With GGA-PBEsol, we obtain for substitutional Pt on the Ir site at the 1/2⟨110⟩ 60° dislocation in Ir [Fm-3m, #225] (1/2⟨110⟩(111) slip system, dislocation line along ⟨110⟩, one defect every 8.1 Å along the dislocation) a distance of its best site from the core's centre of 3.7 Å.
With GGA-PBEsol, we obtain for Au interstitial at the 60° 1/2⟨110⟩ dislocation in Au [Fm-3m, #225] (1/2⟨110⟩(111) slip system, dislocation line along ⟨110⟩, one defect every 8.7 Å along the dislocation) a distance of its best site from the core's centre of 3.5 Å and an excess Voronoi volume of its best site in the clean core of 1.7 %.
Calculations on Rh solute substituting for W at the edge dislocation with Burgers vector 1/2⟨111⟩ in W [Im-3m, #229] (1/2⟨111⟩(110) slip system, dislocation line along ⟨112⟩, one defect every 7.7 Å along the dislocation) with GGA-PBEsol yield a distance of its best site from the core's centre of 0.7 Å.